Task: estimate the r²SCAN result for a dilute Na dopant in orthorhombic Cu3Ge.
Answer: E_sol(Na_Ge) 1.20 eV, E_sol(Na_Ge) at the solubility limit 1.62 eV, ΔV per Na-for-Ge substitution 3.9 Å3 and Na–vacancy binding energy for Na on the Ge site 0.19 eV